With GGA-PBEsol, we obtain for InAl3BAs5 (R3m) an elastic tensor component C$_{44}$ of 33.20 GPa, an isotropic Poisson ratio (VRH) of 0.286, a Vickers hardness predicted by an empirical model of 5.490 GPa, a longitudinal sound velocity v$_l$ (polycrystalline) of 5.263 km/s, a transverse elastic wave velocity in the polycrystal of 2.881 km/s and a Debye characteristic temperature from elastic data of 341.1 K.

With PET-MAD-S 1.6 (machine-learned potential), we obtain for Ir4CuAl5 (P4/mmm) an elastic tensor component C$_{44}$ of 126.9 GPa, an isotropic Poisson ratio (VRH) of 0.284, a longitudinal sound velocity v$_l$ (polycrystalline) of 4.992 km/s, a transverse elastic wave velocity in the polycrystal of 2.744 km/s and a Debye characteristic temperature from elastic data of 383.6 K.

Calculations on Hf$_5$CN$_4$ (I4/mmm, no. 139) with PET-OMAD-S (machine-learned potential) yield an elastic tensor component C$_{44}$ of 129.0 GPa, an isotropic Poisson ratio (VRH) of 0.239, a longitudinal sound velocity v$_l$ (polycrystalline) of 5.884 km/s, a transverse elastic wave velocity in the polycrystal of 3.445 km/s and a Debye characteristic temperature from elastic data of 503.3 K.

With MACE-MPA-0 (machine-learned potential), we obtain for Co$_2$Mn$_3$Ge$_3$ (P6$_3$/mcm, no. 193) an elastic tensor component C$_{44}$ of 48.24 GPa, a maximum zone-centre phonon frequency ω$_{max}$ of the modelled cell of 319.7 cm⁻¹, an isotropic Poisson ratio (VRH) of 0.253, a longitudinal sound velocity v$_l$ (polycrystalline) of 5.066 km/s, a transverse elastic wave velocity in the polycrystal of 2.915 km/s and a Debye characteristic temperature from elastic data of 411.6 K.

With SevenNet-0 (machine-learned potential), we obtain for HfFeGe (I4/mmm) an elastic tensor component C$_{44}$ of 43.09 GPa and an isotropic Poisson ratio (VRH) of 0.372.

With PET-MAD-S 1.6 (machine-learned potential), we obtain for PdPtLa$_2$ (R-3m, no. 166) an elastic tensor component C$_{44}$ of 23.22 GPa, an isotropic Poisson ratio (VRH) of 0.356, a longitudinal sound velocity v$_l$ (polycrystalline) of 3.215 km/s, a transverse elastic wave velocity in the polycrystal of 1.522 km/s and a Debye characteristic temperature from elastic data of 169.4 K.

Calculations on InRb$_2$Br$_5$ (P4/mmm, no. 123) with r2SCAN meta-GGA yield an elastic tensor component C$_{44}$ of 0.35 GPa and an isotropic Poisson ratio (VRH) of 0.378.

With PET-OMAD-S (machine-learned potential), we obtain for Al$_7$La$_6$ (R-3m, no. 166) an elastic tensor component C$_{44}$ of 16.49 GPa, an isotropic Poisson ratio (VRH) of 0.315, a longitudinal sound velocity v$_l$ (polycrystalline) of 3.858 km/s, a transverse elastic wave velocity in the polycrystal of 2.003 km/s and a Debye characteristic temperature from elastic data of 230.7 K.

Calculations on Ra$_2$SH$_2$ (I4/mmm, no. 139) with r2SCAN meta-GGA yield an elastic tensor component C$_{44}$ of 9.40 GPa, an isotropic Poisson ratio (VRH) of 0.314, a longitudinal sound velocity v$_l$ (polycrystalline) of 2.972 km/s, a transverse elastic wave velocity in the polycrystal of 1.548 km/s and a Debye characteristic temperature from elastic data of 175.9 K.

Calculations on Ni$_3$Pd$_2$ (R-3m, no. 166) with EAM (force field) yield an elastic tensor component C$_{44}$ of 48.11 GPa, an isotropic Poisson ratio (VRH) of 0.340, a longitudinal sound velocity v$_l$ (polycrystalline) of 4.693 km/s, a transverse elastic wave velocity in the polycrystal of 2.314 km/s and a Debye characteristic temperature from elastic data of 331.0 K.

Calculations on YLaO$_2$Te (I4mm, no. 107) with GGA-PBEsol yield an elastic tensor component C$_{44}$ of 18.83 GPa, an isotropic Poisson ratio (VRH) of 0.303, a longitudinal sound velocity v$_l$ (polycrystalline) of 4.462 km/s, a transverse elastic wave velocity in the polycrystal of 2.373 km/s and a Debye characteristic temperature from elastic data of 290.3 K.

With MACE-MPA-0 (machine-learned potential), we obtain for Mo$_2$Ti$_3$ (R-3m, no. 166) an elastic tensor component C$_{44}$ of 49.11 GPa, an isotropic Poisson ratio (VRH) of 0.346, a longitudinal sound velocity v$_l$ (polycrystalline) of 5.592 km/s, a transverse elastic wave velocity in the polycrystal of 2.716 km/s and a Debye characteristic temperature from elastic data of 359.2 K. In experiments on Ti0.6Mo0.4 (alloy, bcc (β), Im-3m), the Debye temperature is 365 K (calorimetric, low-temperature specific heat).

With rVV10, we obtain for HgInTeI (P3m1) an elastic tensor component C$_{44}$ of 11.09 GPa and an isotropic Poisson ratio (VRH) of 0.303.

With PET-MAD-S 1.6 (machine-learned potential), we obtain for dilanthanum trisulfide (La$_2$S$_3$) (R-3c, no. 167) an elastic tensor component C$_{44}$ of 19.05 GPa, an isotropic Poisson ratio (VRH) of 0.347, a longitudinal sound velocity v$_l$ (polycrystalline) of 4.337 km/s, a transverse elastic wave velocity in the polycrystal of 2.096 km/s and a Debye characteristic temperature from elastic data of 226.1 K. Experiment gives La2S3 (γ, Th3P4-defect structure, I-43d) a Debye temperature of 320 K.

With MACE-MPA-0 (machine-learned potential), we obtain for Co3PtPd2 (P3m1) an elastic tensor component C$_{44}$ of 74.79 GPa and an isotropic Poisson ratio (VRH) of 0.311.

With EAM (force field), we obtain for Pt$_3$Fe$_2$Mo (P4/mmm, no. 123) an elastic tensor component C$_{44}$ of 73.13 GPa, an isotropic Poisson ratio (VRH) of 0.387, a longitudinal sound velocity v$_l$ (polycrystalline) of 4.107 km/s, a transverse elastic wave velocity in the polycrystal of 1.767 km/s and a Debye characteristic temperature from elastic data of 247.8 K.